DFT results

[PET-OMat-S (machine-learned potential)] Pt7VSi5Ge3 [Pm]: V/N = 15.7 Å^3/atom
[LDA] ZrSrO2S [P4/mmm]: V/N = 17.0 Å^3/atom
[MACE-MPA-0 (machine-learned potential)] NiPd2IrGe2 [P-4m2], uniaxial [100] strain of -2.4%: V/N = 14.9 Å^3/atom
[PET-OMat-S (machine-learned potential)] SnTiBa2O6 [P4/mmm], (110)-plane biaxial strain: -1%: V/N = 13.7 Å^3/atom
[PBE] AgCo3Ta2 [R-3m]: V/N = 13.9 Å^3/atom
[PBE] CuZnO2 [P-4m2]: V/N = 12.0 Å^3/atom
[PBE] ordered Sc0.5Al0.5N [C2/m]: V/N = 10.1 Å^3/atom
[SevenNet-0 (machine-learned potential)] HgCdSeTe [P3m1]: V/N = 33.7 Å^3/atom
[RPBE+D3] ZnHg2Te3 [C2]: V/N = 30.4 Å^3/atom
[CHGNet 0.3.0 (machine-learned potential)] Si3Ge2Sn [P3m1], -0.5% uniaxial strain along [0001]: V/N = 23.7 Å^3/atom
[PET-MAD-S 1.6 (machine-learned potential)] ordered Si1.5Ge0.5C [Imm2]: V/N = 13.1 Å^3/atom
[MACE-MPA-0+D3(BJ) (machine-learned potential)] AlGa2P2N [P3m1], (11-20)-plane biaxial strain: -0.5%: V/N = 16.9 Å^3/atom
[PET-OMat-S (machine-learned potential)] CrNbW2N4 [P3m1], (0001)-plane biaxial strain: +2%: V/N = 10.4 Å^3/atom
[LAK] Pb3CGe2 [P3m1]: V/N = 29.8 Å^3/atom
[PBE] CuPd2 [Cmcm], at a pressure of 8 GPa: V/N = 13.7 Å^3/atom
[MACE-MPA-0 (machine-learned potential)] In2MgGeO6 [P-6m2]: V/N = 12.3 Å^3/atom